Calculated properties

Task: estimate the r²SCAN+rVV10 result for zinc-blende indium phosphide.
Answer: shear modulus 33.9 GPa and Young's modulus 87.7 GPa
In the lab, it shows a shear modulus of 33 GPa and a Young's modulus of 92 GPa (zincblende, single crystal, 300 K, any direction within (111) plane, derived from measured elastic constants, ultrasound velocity).

Task: estimate the r²SCAN+rVV10 result for Ba3P14 (space group P21/c).
Answer: shear modulus 15 GPa and Young's modulus 38 GPa

Q: What does r²SCAN give for BeCdSi2P4 (space group I-4, tetragonal)?
A: The shear modulus is 56 GPa and the Young's modulus is 139 GPa.

Q: What does r²SCAN+rVV10 give for CaIn2As2 (space group P63/mmc)?
A: The shear modulus is 35 GPa and the Young's modulus is 86 GPa.

Q: What does r²SCAN give for Y2Co2SiC (space group Immm, orthorhombic)?
A: The shear modulus is 51 GPa and the Young's modulus is 136 GPa.

Q: What does r²SCAN give for Hf2TiN (space group Immm, orthorhombic)?
A: The shear modulus is 90 GPa and the Young's modulus is 228 GPa.

Task: estimate the r²SCAN result for Ti4Cd3 (space group I4/mmm, tetragonal).
Answer: shear modulus 28 GPa and Young's modulus 76 GPa

Q: What does r²SCAN give for Sr2PtH6 (space group Cmce, orthorhombic)?
A: The shear modulus is 32 GPa and the Young's modulus is 77 GPa.

Q: What does r²SCAN give for LiCoMnO4 (space group P4322, tetragonal)?
A: The shear modulus is 81 GPa and the Young's modulus is 208 GPa.

Task: estimate the r²SCAN result for BaSrCa2Si2O8 (space group P-3, trigonal).
Answer: shear modulus 30 GPa and Young's modulus 79 GPa

Q: What does r²SCAN give for V4O7 (space group P-1)?
A: The shear modulus is 88 GPa and the Young's modulus is 233 GPa.

Task: estimate the r²SCAN result for inverse spinel Mg2SnO4 (space group Imma).
Answer: shear modulus 75 GPa and Young's modulus 192 GPa

Q: What does r²SCAN give for Cu2B2Se3S (space group C2, monoclinic)?
A: The shear modulus is 57 GPa and the Young's modulus is 144 GPa.

Q: What does r²SCAN give for Sc3Co2 (space group C2/m, monoclinic)?
A: The shear modulus is 30 GPa and the Young's modulus is 79 GPa.

Q: What does r²SCAN+rVV10 give for CdZnSe2 (space group P-4m2)?
A: The shear modulus is 20 GPa and the Young's modulus is 55 GPa.

Q: What does r²SCAN+rVV10 give for Pt3PbSnSe2 (space group R-3m) (no spin)?
A: The shear modulus is 12.9 GPa and the Young's modulus is 36.6 GPa.

Q: What does r²SCAN give for Sc5Ni2Sb (space group I4/mcm, tetragonal)?
A: The shear modulus is 24 GPa and the Young's modulus is 66 GPa.

Task: estimate the r²SCAN result for Mg14ZnGa (space group P-6m2, hexagonal).
Answer: shear modulus 22 GPa and Young's modulus 55.8 GPa

Task: estimate the r²SCAN result for Sr4H7 (space group Pm, monoclinic).
Answer: shear modulus 23 GPa and Young's modulus 56 GPa

Task: estimate the r²SCAN result for Sr2(CN2)Cl2 (space group C2/m).
Answer: shear modulus 19 GPa and Young's modulus 50 GPa

Task: estimate the r²SCAN result for magnesium hexafluorosilicate (space group R-3, rhombohedral).
Answer: shear modulus 45 GPa and Young's modulus 92 GPa

Task: estimate the r²SCAN result for YHfN2 (space group R-3m, rhombohedral).
Answer: shear modulus 164.3 GPa and Young's modulus 396 GPa

Task: estimate the r²SCAN+rVV10 result for Ge3Te2I2 (space group R-3m, rhombohedral).
Answer: shear modulus 18 GPa and Young's modulus 44.9 GPa

Q: What does r²SCAN give for Ba2Mg3H10 (space group C2/m)?
A: The shear modulus is 28 GPa and the Young's modulus is 69 GPa.